Calculated properties

Compound  Symmetry  System  Functional  Remark  Result  expt.
Si3GeSn2  I-4m2  +3% biaxial strain in the (001) plane  PBEsol+SOC  -  atomic volume 26 Å^3/atom  -
TaRh2  Cmcm  -1.2% biaxial strain in the (010) plane  SevenNet-l3i5 (machine-learned potential)  -  atomic volume 15 Å^3/atom  -
SrLaPd2P2  P-3m1  -  DFT (r2SCAN)  -  calculated energy band gap 0.0 eV  -
BiAuS2  R-3m, rhombohedral  -  DFT (PBEsol)  -  heat of formation -0.2 eV atom⁻¹  -
TiHf2Te6  P-3m1, trigonal  -1% (0001) biaxial strain  HSE12s+SOC  -  density of electronic states g(E) within roughly 0.2 eV on either side of the Fermi level 0.229 states/eV per atom  -
delta-SnAu  P63/mmc, hexagonal  under uniaxial strain of +1% in the [0001] direction, other dimensions fixed  PET-MAD-S 1.6 (machine-learned potential)  without LO-TO splitting  maximum zone-center phonon frequency (no LO-TO splitting) 152 cm^-1  -
ScSr2SbO6  Fm-3m, cubic  -  DFT (LDA)  -  directionally averaged hole effective mass (harmonic mean) 1.092 m0; polycrystalline shear modulus in the Voigt-Reuss-Hill approximation 104.2 GPa; Young's modulus E in the Hill approximation 259.9 GPa; elastic modulus C11 343.0 GPa; elastic modulus C12 85.47 GPa; elastic modulus C44 90.38 GPa  -
Al3InN3Sb  P3m1, trigonal  -  rVV10  -  atomic volume 16 Å^3/atom  -
In2SSeTe  Cm  -  hybrid DFT (HSE06)  -  calculated energy band gap 1.2 eV  -
Ga2SeS  P3m1, trigonal  uniaxial [1-100] strain of +1%  DFT (LDA)  -  atomic volume 22 Å^3/atom  -
Sr3SeTe2  P-3m1  -  DFT (PBEsol)  -  heat of formation -1.8 eV atom⁻¹  -
Al2MgSe4  I-4, tetragonal  -  PET-OMat-S (machine-learned potential)  -  atomic volume 26 Å^3/atom  -
AlCa2SbO6  C2/m, monoclinic  -  hybrid DFT (HSE06)  -  heat of formation -2.6 eV atom⁻¹  -
LaSc2LuO6  P3m1  on the lattice of LaY2LuO6  DD-r2SCANH  -  calculated minimum vertical band gap 5.700 eV  -
SnGeO4  I-4m2, tetragonal  -1.6% (001) biaxial strain  MACE-MPA-0+D3(BJ) (machine-learned potential)  -  atomic volume 12 Å^3/atom  -
La2SrS2H4  I4/mmm, tetragonal  -  PBEsol+D3(BJ)+SOC  -  lowest zone-centre optic mode frequency (negative when imaginary) 76.02 cm^-1  -
half-Heusler SnAuSc  F-43m, cubic  -  DFT (r2SCAN)  -  a-axis lattice constant 6.464 Å; density 8.867 g/cm³; nearest-neighbor distance averaged over all atoms 2.799 Å; average distance from Sn to its 4 nearest neighbors 2.799 Å  a = 6.422 Å (MgAgAs type, X-ray powder diffraction)
PtV5  C2/m, monoclinic  -  hybrid DFT (HSE06)  -  K0 237 GPa  -
LiAgGa2Te4  I-4  -  HSE06@PBE  -  calculated energy band gap 1.8 eV  -
Ag3Y2Ba  P4/mmm, tetragonal  -  hybrid DFT (HSE06)  without LO-TO splitting  maximum zone-center phonon frequency (no LO-TO splitting) 133 cm^-1  -
Ir10MoTa  C2/m, monoclinic  -  DFT (PBEsol)  -  heat of formation -0.3 eV atom⁻¹  -
PtSnHf2Se8  P3m1, trigonal  -  r2SCAN+rVV10  -  calculated energy band gap 0.4 eV  -
In3Al2GaSb6  P31m  -0.75% biaxial strain in the (0001) plane  DFT (r2SCAN)  -  a-axis lattice constant 7.699 Å; c 7.424 Å; density 5.223 g/cm³; nearest-neighbor distance averaged over all atoms 2.703 Å; d_min(Al–first shell) 2.673 Å; longest Al bond length in the first coordination shell 2.708 Å  -
AlTe  R3m, rhombohedral  at p = 3 GPa  B3LYP  -  calculated minimum vertical band gap 3.097 eV  -